Simulation summary

Crystal, Symmetry, System, Functional, Remark, Result
(112̄0)-oriented WNb₂HfN₄ surface, P6̄m2, 4.5 Å slab, DFT-r2SCAN, -, N(E) within ~0.2 eV of E_F 0.361 states/eV per atom
(0001)-oriented Al₄Ir₃ surface, R3̄m, 13.5 Å slab, r2SCAN+rVV10+SOC, -, N(E) within ~0.2 eV of E_F 0.405 states/eV per atom
SnNi₂LaP, P4/nmm, -, DFT-HSE06, -, N(E) within ~0.2 eV of E_F 0.453 states/eV per atom
(101̄0)-oriented BiMg₅ surface, P6̄2m, 9.6 Å slab, AM05, doubtful, N(E) within ~0.2 eV of E_F 0.569 states/eV per atom
(112̄0)-oriented Zn₂Sr surface, P6/mmm, 11.1 Å slab, DFT-PBEsol, -, N(E) within ~0.2 eV of E_F 0.735 states/eV per atom
SnTe3, P4/nmm, "(101) surface, 8.3 Å film", DFT (LDA), doubtful, N(E) within ~0.2 eV of E_F 0.391 states/eV per atom
IrTa, -, "(101)-oriented film, ~11 Å thick ({210} of the parent cubic lattice), outermost Ir replaced by Co", DFT-PBEsol, -, N(E) within ~0.2 eV of E_F 0.965 states/eV per atom
Pd₂AsTe, -, "(112̄0)-oriented film, thickness of about 8 Å, with substitution of the outermost Te by S", optB88-vdW, doubtful, N(E) within ~0.2 eV of E_F 0.462 states/eV per atom
(101̄0)-oriented Nb surface, P6₃/mmc, 9.4 Å slab, DFT-r2SCAN, -, N(E) within ~0.2 eV of E_F 1.172 states/eV per atom
(110)-oriented SnIrHf surface, F4̄3m, 6.7 Å slab, r2SCAN+SOC, -, N(E) within ~0.2 eV of E_F 0.883 states/eV per atom
Sn4SbP2, R-3m, "(11-20) surface, 10.2 Å film", DFT-HSE06, -, N(E) within ~0.2 eV of E_F 0.260 states/eV per atom
PtZn3, Pmmn, -, r2SCAN+SOC, -, N(E) within ~0.2 eV of E_F 0.264 states/eV per atom
(100)-oriented InZn₂Au₂ surface, P4/mbm, 7.8 Å slab, DFT-HSE06, -, N(E) within ~0.2 eV of E_F 0.280 states/eV per atom
(110)-oriented VTiC surface, I4̄2d, 7.3 Å slab, WC, "doubtful: the cells may be in different spin or electronic states, so their differences needn't come from the stated change", N(E) within ~0.2 eV of E_F 0.798 states/eV per atom
(100)-oriented AlGa₂Ta surface, I4/mmm, 15.2 Å slab, DFT-r2SCAN, -, N(E) within ~0.2 eV of E_F 0.334 states/eV per atom
CaPdPtGe2, I-4m2, "(100) surface, 6.4 Å film", HSE12s+SOC, -, N(E) within ~0.2 eV of E_F 0.293 states/eV per atom
AuCaBa₂, R3m, -, SOGGA, -, N(E) within ~0.2 eV of E_F 1.192 states/eV per atom; mean Fermi velocity ⟨v_F⟩ 2.176 10⁵ m/s
Cr₂Ti₂C₃N, R3̄m, -, DFT-r2SCAN, -, N(E) within ~0.2 eV of E_F 0.442 states/eV per atom
Y5RuCu4, P4/mmm, "(110) surface, 9.6 Å film", DFT-HSE06, -, N(E) within ~0.2 eV of E_F 0.642 states/eV per atom
(001)-oriented FeMnB₃ surface, Cmcm, 8.8 Å slab, DFT-r2SCAN, -, N(E) within ~0.2 eV of E_F 0.338 states/eV per atom; spin polarisation near the Fermi level -32.70 %; maximum atom-resolved spin moment 2.938 Bohr magnetons
(010)-oriented In₂Cu₂Sb surface, C2/m, 11.5 Å slab, DFT-HSE06, -, N(E) within ~0.2 eV of E_F 0.283 states/eV per atom
(112̄0)-oriented BiLa₃S₂ surface, P3̄m1, 8.6 Å slab, TASK, -, N(E) within ~0.2 eV of E_F 0.463 states/eV per atom
(100)-oriented PtY₅S₄ surface, I4/mmm, 5.9 Å slab, DFT-PBEsol, -, N(E) within ~0.2 eV of E_F 0.719 states/eV per atom
ZnLa₂Ca, Immm, -, DFT-HSE06, -, N(E) within ~0.2 eV of E_F 0.701 states/eV per atom; mean Fermi velocity ⟨v_F⟩ 4.186 10⁵ m/s
VCu2, I4/mmm, "(110) surface, 8.8 Å film", AM05, -, N(E) within ~0.2 eV of E_F 0.918 states/eV per atom
Al₈RhIr₂, -, "(001)-oriented film, thickness: approx. 11 Å, indexing: ordered cell", SG4, -, N(E) within ~0.2 eV of E_F 0.328 states/eV per atom
(110)-oriented Pt₂ZrMg₃ surface, Pmc2₁, 3.7 Å slab, DFT-r2SCAN, -, N(E) within ~0.2 eV of E_F 0.491 states/eV per atom
(100)-oriented AlZnLa surface, Imm2, 6.9 Å slab, DFT-PBEsol, -, N(E) within ~0.2 eV of E_F 0.848 states/eV per atom
Mo₃TaTi₂, P4mm, -, DFT-PBEsol, -, N(E) within ~0.2 eV of E_F 1.131 states/eV per atom
ScAuZnIn, F-43m, "(110) surface, 11.7 Å film", DFT-r2SCAN, -, N(E) within ~0.2 eV of E_F 0.402 states/eV per atom
Ru3Rh, Imm2, "(100) surface, 8.1 Å film", r2SCAN+SOC, -, N(E) within ~0.2 eV of E_F 1.452 states/eV per atom
Y3Te2Se, I4/mmm, -, r2SCAN+SOC, -, N(E) within ~0.2 eV of E_F 0.484 states/eV per atom